Simulation summary

LAK on r2SCAN geometries predicts that an O atom (bonded to 1 In and 2 Zn; to 1 In and 3 Zn without the defect; 2.52 Å from the defect) at an O vacancy holding one H (charge +1; as H on metal; the missing O was bonded to 2 In and 2 Zn; nearest metals In at 1.9 Å, Zn at 2.5 Å, In at 2.6 Å, Zn at 3.0 Å and Zn at 3.4 Å) in non-crystalline In–Ga–Zn oxide with [In]:[Ga]:[Zn] = 1:1:2 (remark: such values missed their lab check; a learned potential made the glass) has a ¹⁷O quadrupolar coupling constant C_Q of 3.57 MHz. DD-r2SCAN predicts that the point defect Vac_{O} in cubic yttrium sesquioxide (minimum-energy configuration at every charge state) (remark: the supercell may bias an open shell's anisotropy; not checked against measurements) has a (dE_f/dε_∥)_min over orientations, (001) biaxial strain, tension positive, q = +1, E_F = E_VBM of -10 meV/%, a max. slope of formation energy vs. (001) biaxial tensile strain across orientational variants of the defect, q = +1, E_F = VBM of -8 meV/%, a lowest slope of formation energy vs. tensile strain among defect orientations, uniaxial stress along [110], charge +1, Fermi level at the valence band maximum of -14 meV/% and an upper limit over orientations of the formation energy vs. tensile strain slope, uniaxial stress along [110], charge +1, Fermi energy at the valence band edge of 8 meV/%.